* TiVTaC3 (#44): HSE (remark: doubtful: it includes the strain energy of another functional's geometry) enthalpy of formation -0.78 eV per atom
* Sc2RhZn (#123): r²SCAN enthalpy of formation -0.75 eV per atom